Calculated properties

Q: What does r²SCAN, with HSE06's ε∞ give for Bi13O20 [I23, No. 197]?
A: The width of the negative-permittivity region between 30 and 330 cm⁻¹ is 131 cm^-1.